First-principles data

Calculations on the arsenic-hydrogen pair (As_Si–H_i) in α-quartz silica (P3221, trigonal) (N↑ − N↓ equivalent to 1 μB at q = -1 and 0 μB at q = -2, higher-lying local minimum at q = -1) with HISS (remark: one charge is never the lowest (negative U); the pair isn't bound at some charges) yield a total mass-weighted distortion ΔQ (-1/-2) of 5.04 amu^½ Å and a maximum displacement of any atom between the q = -1 and q = -2 geometries of 0.61 Å.

Calculations on the CF2C⁺ + CF + 2e⁻ channel in electron ionization of gas-phase C3F3 (parent molecule: trifluoropropargyl radical) with r2SCAN-D4//ωB97X-D3(BJ) (remark: not checked against measurements) yield a thermochemical threshold at 0 K of 16.44 eV.

With LAK + Boltzmann transport with a constant mean free path, we obtain for Pb2K (P63/mmc, hexagonal) (geometry optimized at the r²SCAN level) (remark: the same calculation in r2SCAN missed its lab check) a single-band carrier concentration at 295 K from the absolute value of the mean R_H of 5.24 ×10²² cm⁻³ and a Hall-effect mobility at 295 K per nm of carrier mean free path of 0.542 cm²/Vs.

Calculations on gaseous SbO2F (name: fluorodioxoantimony) with binary-encounter-Bethe (BEB) theory on Hartree-Fock orbitals with an ωB97M-V threshold (remark: not checked against measurements) yield a 100 eV total electron ionisation (EI) cross-section of 6.76 Å², a 200 eV total electron ionisation (EI) cross-section of 5.87 Å², a 500 eV total electron ionisation (EI) cross-section of 3.70 Å² and a 1000 eV total electron ionisation (EI) cross-section of 2.31 Å².

Calculations on a substitutional hafnium impurity at the aluminum site in YAG (YAG) (Wyckoff 16a site, 6-fold coordinated by O, mean neighbour distance 1.92 Å) with HSE06 (remark: this charge state isn't settled) yield a minimum Hf–O interatomic distance in charge state +1 of 2.05 Å, a Hf off-site displacement, q = +1 of 0.00 Å, a minimum Hf–O interatomic distance in charge state -1 of 2.03 Å and a Hf off-site displacement, q = -1 of 0.18 Å.

With transition-state theory with Eckart tunneling on ωB97M-V//ωB97X-D3(BJ), we obtain for the oxidative addition Pt(CH3)2(g) + CH3CH2I(g) → Pt(C2H5)(CH3)2I(g) (remark: this method missed its lab check on rates; overstated, as the saddle lies below the reactants; may be far slower at low pressure; backside and radical paths weren't searched) a decadic logarithm of the reaction rate constant in cm³ per molecule per second at 100 °C in the high-pressure limit of -13.9, a decadic logarithm of the reaction rate constant in cm³ per molecule per second at 200 °C in the high-pressure limit of -14.2, a decadic logarithm of the reaction rate constant in cm³ per molecule per second at 300 °C in the high-pressure limit of -14.3 and a decadic logarithm of the reaction rate constant in cm³ per molecule per second at 400 °C in the high-pressure limit of -14.4.

With harmonic transition-state theory on RPBE//rev-vdW-DF2, we obtain for Ti(CH3)Cl3* + H* → TiCl3* + CH4* on the Si-terminated C49-TiSi2(021) surface (lattice parameters a < c < b) (remark: the surface itself rearranges; DFT didn't follow the whole path) a log10 of the backward rate constant in site⁻¹ s⁻¹ at 300 °C and unit coverages of -4.0.

With PBE0-D3(BJ), we obtain for gaseous AuMe(PMe3) a dipole moment μ of 5.89 D, a HOMO level of -6.22 eV, a calculated H-L gap of 5.80 eV, a zero point energy of 393.7 kJ/mol, a S°_298 of 426 J/(mol K) and an ω of the strongest IR band (harmonic) of 975 1/cm.

Calculations on gaseous AgCp (name: (cyclopentadienyl)silver) with B2GP-PLYP-D3(BJ)//ωB97X-D3(BJ) (remark: not checked against measurements) yield an IE_v of 7.49 eV, an adiabatic ionisation potential (AIP) of 7.23 eV, a VEA of 1.13 eV, an adiabatic electron affinity of 1.26 eV and a vertical electron detachment energy of the anion of 1.49 eV.

Calculations on the gas-phase dissociation PhNO2 → C6H4NO2 (SMILES O=[N+]([O-])c1[c]cccc1) + H (parent molecule: nitrobenzene) with ωB97M-V//ωB97X-D3(BJ) (remark: not checked against measurements) yield a bond dissociation energy at 0 K of 4.96 eV.

Calculations on the gas-phase ion-pair formation e⁻ + LuH3 → LuH2⁺ + H⁻ + e⁻ with B2GP-PLYP-D3(BJ)//ωB97X-D3(BJ) (remark: not checked against measurements) yield a thermochemical threshold at 0 K of 8.84 eV.

With r2SCAN+rVV10//rev-vdW-DF2, we obtain for the bond-breaking step that turns adsorbed HCN into adsorbed CN plus hydrogen adatom on Al/Ir-terminated IrAl(110) (remark: not checked against measurements) a Δ_rE for separately adsorbed species of -0.39 eV.

With r2SCAN+rVV10, we obtain for the etch step (*Si)2(*SiH)Si(NH2) + HF(g) + H2O(g) → (*Si)2(*SiH)SiF + H2O(g) + NH3(g) (HF replacing NH2, with H2O as the proton's relay) on Si(100)-(2×1) surface with one NH2 and one H per dimer (all NH2 on the same side of the dimer row) (lateral cell size: 1.18 nm²) a Δμ per cell along the outward normal (final minus initial surface, any gaseous product removed) of -0.10 e Å.

Calculations on thermal ALD of Mo on Mo(110) using Mo(C6H6)(CO)3 and H2 (doses: 10 Pa for 2 s then 100 Pa for 10 s, with 5 s purges) with a mean-field microkinetic model on RPBE//rev-vdW-DF2 (worse than guessing on published processes) (remark: this model missed its lab check; the model has no sink for the precursor's carbon, so any that stays limits growth; unlimited, CVD-like growth from an endless supply of gas, with solid C favoured) yield a net Mo GPC at 100 °C of 0.37 atoms/nm².

With PBEsol on r2SCAN+rVV10 geometries, we obtain for a cell of 16 MgO formula units in the NaCl structure with 2 Be substituting for Mg (one special quasirandom structure, (001) film biaxially strained by +1%, space group P1, pseudocubic a ≤ b) (remark: not checked against measurements) an average BEC of O along a of -1.97 e, an average Z*_bb(O) of -1.97 e and an avg. O Born effective charge (BEC, cc component) of -1.96 e.

Calculations on polar orthorhombic (Pca21) Hf0.5Zr0.5O2 with Cd on 9.38% of the cation sites and compensating vacancies on 4.69% of the O sites (stress-free, one quasi-random Zr15Hf14Cd3O61 cell, single domain, axis 1 the long one and 3 along the polarization as counted from fluorite) with r2SCAN+rVV10 (remark: not checked against measurements; the polar phase is strongly distorted; a more distorted form of the stress-free polar phase is lower) yield a stiffness matrix element C11 of 315 GPa, a stiffness matrix element C22 of 378 GPa, a stiffness matrix element C33 of 380 GPa, a stiffness matrix element C23 of 131 GPa, a stiffness matrix element C13 of 115 GPa and a stiffness matrix element C12 of 129 GPa.